{"compound": "Mn7O6Br2", "space_group": "No. 115", "method": "HSE06", "HSE06 band gap [eV]": 1.63}
{"compound": "YbLu2Te4", "space_group": "C2/m", "method": "HSE06", "HSE06 band gap [eV]": 1.09}
{"compound": "LiTl2FeCl6", "space_group": "No. 127", "method": "HSE06", "HSE06 band gap [eV]": 1.82}
{"compound": "CsRu(PO4)2", "space_group": "No. 12", "method": "HSE06", "HSE06 band gap [eV]": 2.17}
{"compound": "EuSO4", "space_group": "I-42m", "method": "HSE06", "HSE06 band gap [eV]": 3.72}
{"compound": "Li3Mn2OsO6", "space_group": "C2/m", "method": "HSE06", "HSE06 band gap [eV]": 1.08}
{"compound": "LiCuO2", "space_group": "No. 166", "method": "HSE06", "HSE06 band gap [eV]": 2.38}
{"compound": "ErNiO3", "space_group": "P21/c", "method": "HSE06", "remark": "4f levels left out", "HSE06 band gap [eV]": 1.16}
{"compound": "MnGe(BO3)2", "space_group": "No. 148", "method": "HSE06", "HSE06 band gap [eV]": 5.08}
{"compound": "Cd2Cr3RhTe8", "space_group": "No. 15", "method": "HSE06", "HSE06 band gap [eV]": 0.38}
{"compound": "CuVF6", "space_group": "No. 14", "method": "HSE06", "HSE06 band gap [eV]": 1.50}
{"compound": "CaFe(CN)2", "space_group": "No. 166", "method": "HSE06", "HSE06 band gap [eV]": 0.00}